Simulation summary

Task: estimate the DFT (r2SCAN) result for monoclinic C3Hf4Nb2P3 (space group C2/c, #15).
Answer: enthalpy of formation -1.14 eV per atom